Calculated properties

Within r2SCAN meta-GGA, Zn8Ge3SiO16 (space group #3) is found to have an average volume per atom of 10.2 Å3/atom.